{"formula": "infinite-layer CaCuO2", "xc": "r2SCAN", "volume [Å³/atom]": 12}
{"formula": "Ge2SbScTe5", "sg": "P3m1", "case": "-1% uniaxial deformation along [1-100]", "xc": "rev-vdW-DF2", "volume [Å³/atom]": 29}